Simulation summary

Task: estimate the r2SCAN result for Ca3Hf2ZrN6 [C2/m] (at 600 K).
Answer: lattice thermal conductivity 4.6 W/(m K), isotopically pure κ_ph 4.6 W/(m K), lattice thermal conductivity of a polycrystal with 100 nm grains 3.5 W/(m K), thermal diffusivity of the lattice 1.5 mm²/s, heat capacity at constant volume (C_v) 2.97 MJ/(m³ K) and heat-capacity-weighted anharmonic linewidth-to-frequency ratio in percent 5.2

Q: What does r2SCAN give for hexagonal potassium silicofluoride?
A: The position of the strongest Raman peak is 649 1/cm, the percentage contribution of the strongest mode to the total integrated Raman intensity is 64, the Raman scattering efficiency of the most intense mode is 15 ×10⁻⁹ per cm per sr, the Raman scattering efficiency integrated over the whole spectrum is 23 ×10⁻⁹ per cm per sr and the orientationally averaged clamped-ion permittivity is 1.91.